First-principles data

According to GGA-PBEsol, the (010) surface of ZrMo2N3 (space group Cmc21) (15.0 Å film) has a density of states N(E) averaged over approximately E_F ± 0.2 eV of 0.447 states/eV per atom.
At the PBE+D3(BJ) level, a sheet of 4Hb-TaSe2 (space group P63/mmc) (3 layers) shows a density of states N(E) averaged over approximately E_F ± 0.2 eV of 0.582 states/eV per atom.
At the r2SCAN+rVV10 level, the NiCoHfSi2 (010) surface (space group #12) (3.7 Å film) (remark: doubtful) shows a density of states N(E) averaged over approximately E_F ± 0.2 eV of 0.699 states/eV per atom.
According to GGA-PBE, the Ga2Co (001) surface (space group #123) (11.4 Å film) has a density of states N(E) averaged over approximately E_F ± 0.2 eV of 0.678 states/eV per atom.
At the GGA-PBE level, the PtCoSi2 (100) surface (space group #31) (10.3 Å film) shows a density of states N(E) averaged over approximately E_F ± 0.2 eV of 0.385 states/eV per atom.
At the rev-vdW-DF2 level, 3R-NbS2 (space group R3m) shows a density of states N(E) averaged over approximately E_F ± 0.2 eV of 0.870 states/eV per atom and an average electron speed at the Fermi level of 2.500 10⁵ m/s.
At the r2SCAN+rVV10 level, the (100) surface of SnSi2CGe2 (space group Imm2) (5.6 Å film) shows a density of states N(E) averaged over approximately E_F ± 0.2 eV of 0.269 states/eV per atom.
According to GGA-PBEsol, the B1 LaSb (110) surface (9.1 Å film) (remark: doubtful) has a density of states N(E) averaged over approximately E_F ± 0.2 eV of 0.216 states/eV per atom.
According to rVV10, a nanosheet of CuSnO2 (space group #99) (4 layers) (remark: doubtful) has a density of states N(E) averaged over approximately E_F ± 0.2 eV of 0.323 states/eV per atom.
At the GGA-PBE level, Ni2Pt (space group #139) shows a density of states N(E) averaged over approximately E_F ± 0.2 eV of 1.400 states/eV per atom, an average electron speed at the Fermi level of 3.086 10⁵ m/s, a spin polarisation in the vicinity of the Fermi level of -67.28 % and a highest spin moment of any atom of 0.682 μB.
According to GGA-PBE, the AlInAsSb (11-20) surface (space group #160) (5.9 Å film) has a density of states N(E) averaged over approximately E_F ± 0.2 eV of 0.352 states/eV per atom.
According to r²SCAN, the tetragonal WSi2 (001) surface (11.8 Å film) has a density of states N(E) averaged over approximately E_F ± 0.2 eV of 0.372 states/eV per atom.
At the AM05 level, a slab model of the (001) surface of Ni3Fe2 (about 13 Å thick ({110} on the underlying cubic axes), with Pd for the outermost Ni) shows a density of states N(E) averaged over approximately E_F ± 0.2 eV of 0.947 states/eV per atom, a spin polarisation in the vicinity of the Fermi level of -69.70 % and a highest spin moment of any atom of 2.915 μB.
According to r2SCAN+D3(BJ), a sheet of NbMoS4 (space group Cm) (2 layers) has a density of states N(E) averaged over approximately E_F ± 0.2 eV of 0.457 states/eV per atom.
According to GGA-PBEsol, the RhZr2 (101) surface (space group #140) (8.4 Å film) has a density of states N(E) averaged over approximately E_F ± 0.2 eV of 1.239 states/eV per atom.
According to GGA-PBE, the (101) surface of θ-Al2Cu (space group I4/mcm) (5.7 Å film) has a density of states N(E) averaged over approximately E_F ± 0.2 eV of 0.330 states/eV per atom.
At the rev-vdW-DF2 level, a nanosheet of BiNbCl (space group #156) (3 layers) shows a density of states N(E) averaged over approximately E_F ± 0.2 eV of 0.588 states/eV per atom.
According to optB88-vdW, the MoGeSi (110) surface (space group #107) (7.0 Å film) has a density of states N(E) averaged over approximately E_F ± 0.2 eV of 0.712 states/eV per atom.
According to GGA-PBEsol, the GeSb2Se4 (11-20) surface (space group #166) (9.6 Å film) (remark: doubtful: the cell's symmetry or starting geometry may have kept it from a lower structure) has a density of states N(E) averaged over approximately E_F ± 0.2 eV of 0.300 states/eV per atom.
According to GGA-PBEsol, Nb2TaC3 (space group #139) has a density of states N(E) averaged over approximately E_F ± 0.2 eV of 0.300 states/eV per atom.
At the PBEsol+SOC level, the (11-20) surface of ScNb (space group P-6m2) (9.2 Å film) shows a density of states N(E) averaged over approximately E_F ± 0.2 eV of 1.355 states/eV per atom.
At the GGA-PBE level, SnGe3 (space group #160) shows a density of states N(E) averaged over approximately E_F ± 0.2 eV of 0.076 states/eV per atom.
At the PW91 level, Sn4CuAu3 (space group #12) shows a density of states N(E) averaged over approximately E_F ± 0.2 eV of 0.353 states/eV per atom.
According to r²SCAN, the (100) surface of CoNi2Si6 (space group I4/mmm) (7.6 Å film) has a density of states N(E) averaged over approximately E_F ± 0.2 eV of 0.250 states/eV per atom.